Simulation summary

SnSe, two-dimensional crystal, ε_biax = +2% in plane by DFT (PBE) => mean distance to the nearest neighbour 2.719 Å, height between the outermost atoms 2.753 Å, shortest distance from Se to its first shell of neighbours 2.719 Å
WMoN2 (space group P-3m1), +2% biaxial strain in the (0001) plane, other dimensions held by DFT (PBEsol) => mean distance to the nearest neighbour 2.189 Å, shortest distance from Mo to its first shell of neighbours 2.200 Å, longest distance from Mo to its first shell of neighbours 2.200 Å
tolbachite (CuCl2) (space group C2/m), +1.5% shear strain between [100] and [010] by rev-vdW-DF2 => mean distance to the nearest neighbour 2.285 Å, shortest distance from Cu to its first shell of neighbours 2.285 Å, longest distance from Cu to its first shell of neighbours 2.289 Å
YTaO4 (space group I-4m2), +2.4% (001) biaxial strain, out-of-plane dimension fixed by DFT (r2SCAN) => mean distance to the nearest neighbour 2.039 Å, shortest distance from Y to its first shell of neighbours 2.197 Å, longest distance from Y to its first shell of neighbours 2.197 Å
YSc4N5 (space group Immm), applied [100]–[010] shear of +3% by DFT (r2SCAN) => mean distance to the nearest neighbour 2.256 Å, shortest distance from N to its first shell of neighbours 2.237 Å, longest distance from N to its first shell of neighbours 2.374 Å
LiPNF (space group R3m), fixed LiAsNF cell by PBE+D3(BJ) => mean distance to the nearest neighbour 1.834 Å, mean distance from the P site to its 3 nearest neighbours 1.916 Å
Ag2CoSn (space group P4/nmm), applied [001]–[110] shear of +1.2% by DFT (PBEsol) => mean distance to the nearest neighbour 2.680 Å, shortest distance from Co to its first shell of neighbours 2.568 Å, longest distance from Co to its first shell of neighbours 2.888 Å
PbZrO3 (space group Pm-3m), fixed PbTiO3 cell by DFT (PBE) => mean distance to the nearest neighbour 2.149 Å, mean distance from the Zr site to its 6 nearest neighbours 1.984 Å